Formula, Case, Method, Remark, Etch product desorption energy [eV]
GaF3(01-12) with a single extra GaF3 formula unit, "reaction Ga(NMe2)* + 2 F* → GaF2(NMe2)(g) at the added Ga atom (originally bonded to 6 F), 2.01 nm² slab cell", HSE06-D3(BJ)//r2SCAN+rVV10, not checked against measurements; a state may be metastable, 3.07